Compound & Symmetry & Method & Resistivity–mean free path product along the worst axis [×10⁻¹⁶ Ω m²] \\
\hline
MnFeB$_{3}$ & Cmcm & r2SCAN & 36.1 \\
BaPdScS$_{3}$ & Cmcm & r2SCAN & 104 \\